[HSE06+D3(BJ)] Ti2Mo2S7Te (P3m1), neutral Te-on-S antisite (site 6 of 7), 36-atom cell, from the pure elements (remark: doubtful: it includes the strain energy of another functional's geometry): defect formation energy = 0.9 eV
[r²SCAN+SOC] SrCa2Zn2Si2 (R-3m), neutral Ca interstitial, 28-atom cell, from the pure elements (remark: doubtful: it includes the strain energy of another functional's geometry): defect formation energy = 1.9 eV
[WC] Ba9SrCa2 (P4/mmm, tetragonal), neutral C interstitial (C_{i}), 24-atom supercell, elemental reference states (remark: doubtful: it includes the strain energy of another functional's geometry): defect formation energy = 1.8 eV
[r²SCAN] RhPd2Cu9 (P4/mmm, tetragonal), neutral Rh monovacancy (VRh), 48-atom supercell, elemental reference states: defect formation energy = 1.0 eV
[HSE06] UAsS (I4/mmm), neutral As vacancy, 30-atom cell, from the pure elements (remark: doubtful: it includes the strain energy of another functional's geometry): defect formation energy = 0.8 eV
[PBEsol] Ba2Ag3ZnAl4 (P-4m2, tetragonal), neutral interstitial Ba (Ba_{i}), 30-atom supercell, elemental reference states: defect formation energy = 2.1 eV
[r²SCAN+D4] Hg2Zn5Se2Te5 (P1, triclinic), neutral Zn monovacancy (VZn) (site 5 of 5), 28-atom supercell, elemental reference states: defect formation energy = 2.6 eV
[PET-OMat-S+D3(BJ) (machine-learned potential)] Sn2GeS3Se3 (P3m1, trigonal), neutral interstitial Sn (Sn_{i}), 36-atom supercell, elemental reference states: defect formation energy = -0.5 eV